DFT results

r²SCAN+rVV10 predicts that NiAl(110) in contact with B-type pentoxide-type Ta2O5(110) has a spacing of 2.13 Å.
r²SCAN+rVV10 predicts that La(111) on Mo2N(001) (anti-anatase structure) has a spacing of 2.25 Å.
r²SCAN+rVV10 gives Co(0001) in contact with rock salt-type MgO(001) a spacing of 2.52 Å.
r²SCAN+rVV10 predicts that Ni(001) in contact with rutile-type SnO2(100) has a spacing of 1.34 Å.
r²SCAN+rVV10 gives Pd(111) in contact with HfO2(110) (polar orthorhombic hafnia type) a spacing of 2.08 Å.
r²SCAN+rVV10 predicts that AgMg(110) in contact with orthorhombic perovskite-type LaScO3(100) has a spacing of 1.94 Å.
r²SCAN+rVV10 gives Pt(111) in contact with bixbyite-type Sc2O3(110) a spacing of 2.06 Å.
r²SCAN+rVV10 gives Li(110) in contact with ThH2-type Pt2Si(101) a spacing of 1.55 Å.
r²SCAN+rVV10 gives Cr(110) in contact with orthorhombic perovskite-type YAlO3(100) a spacing of 1.62 Å.
r²SCAN+rVV10 predicts that Pd(001) in contact with SiO2(0001) (quartz type) has a spacing of 2.88 Å.
r²SCAN+rVV10 predicts that Au(001) in contact with Sr-terminated orthorhombic perovskite-type SrZrO3(101) has a spacing of 2.60 Å.
r²SCAN+rVV10 predicts that RuAl(110) in contact with Al-terminated 211 MAX-type Ti2AlN(0001) has a spacing of 2.10 Å.
r²SCAN+rVV10 predicts that Ag(111) on ZnO(10−10) (wurtzite structure) has a spacing of 2.28 Å.
r²SCAN+rVV10 predicts that Tl(0001) in contact with orthorhombic perovskite-type LaScO3(100) has a spacing of 2.42 Å.
r²SCAN+rVV10 gives Pd(001) in contact with monoclinic tungsten trioxide-type WO3(010) a spacing of 1.61 Å.
r²SCAN+rVV10 gives Au(001) on Sc2O3(110) (bixbyite structure) a spacing of 2.19 Å.
r²SCAN+rVV10 predicts that Zn(0001) on AlF3(11−20) (rhombohedral trifluoride structure) has a spacing of 2.87 Å.
r²SCAN+rVV10 gives Ir(111) in contact with zinc blende-type BAs(110) a spacing of 1.79 Å.
r²SCAN+rVV10 predicts that Rh(111) in contact with rock salt-type CaO(001) has a spacing of 2.51 Å.
r²SCAN+rVV10 gives Os(0001) in contact with TiO2-terminated cubic perovskite-type BaTiO3(001) a spacing of 2.06 Å.
r²SCAN+rVV10 gives Co(0001) in contact with fluorite-type CeO2(111) a spacing of 1.46 Å.
r²SCAN+rVV10 gives Au(111) in contact with scheelite-type PbWO4(001) a spacing of 2.40 Å.
r²SCAN+rVV10 gives Ru(0001) in contact with scheelite-type CaWO4(001) a spacing of 1.80 Å.
r²SCAN+rVV10 gives TiAl(101) in contact with orthorhombic perovskite-type SrHfO3(001) a spacing of 1.08 Å.